Simulation summary

DD-r²SCAN gives a defect pair of O in an interstitial position and an In substitutional in diamond cubic silicon (total spin moment of 0 μB in the +1 charge state and 1 μB in the 0 charge state) a configuration coordinate displacement ΔQ for the +1/0 transition of 3.01 amu^½ Å and a peak atomic displacement for the +1/0 charge-state pair of 0.24 Å. binary-encounter-Bethe (BEB) theory on G0W0 levels//ωB97X-D3(BJ) gives gaseous ZrFCl3 (name: trichlorofluorozirconium) (remark: not checked against measurements) a total electron ionization cross section at 200 eV of 11.5 Å², a total electron ionization cross section at 500 eV of 6.79 Å² and a total electron ionization cross section at 1000 eV of 4.12 Å². optB86b-vdW predicts that a 5-layer stack of InSe in AbbA BccB CaaC AbbA CaaC stacking (bottom-up stacking notation, uppercase anions) (remark: not checked against measurements; sensitive to the choice of valence shells) has an out-of-plane distance between the interfacial atomic planes of layers 1 and 2 from the bottom of 3.013 Å, an out-of-plane distance between the interfacial atomic planes of layers 2 and 3 from the bottom of 3.011 Å, an out-of-plane distance between the interfacial atomic planes of layers 3 and 4 from the bottom of 3.010 Å and an out-of-plane distance between the interfacial atomic planes of layers 4 and 5 from the bottom of 3.012 Å. r2SCAN meta-GGA predicts that an O atom (bonded to 3 In and 1 Zn; 3.89 Å from the defect) at an O vacancy (charge +2; the missing O was bonded to 1 In, 1 Ga and 1 Zn; nearest metals Ga at 1.9 Å, Zn at 2.0 Å, In at 2.6 Å, Ga at 3.3 Å and Ga at 3.3 Å) in amorphous In-Ga-Zn oxide (In:Ga:Zn = 2:1:2) (remark: such values missed their lab check; a learned potential made the glass; includes a lasting rearrangement of the glass; the sign means little, as η is near 1) has a ¹⁷O quadrupolar coupling constant C_Q of 3.13 MHz and an asymmetry parameter η of the electric field gradient tensor of 0.99.